crystal	symmetry	case	theory	softest optical mode frequency at q = 0 (negative if unstable) [cm⁻¹]
Mg3STe2	No. 164	+2% biaxial strain in the (10-10) plane	DFT (r2SCAN)	43.52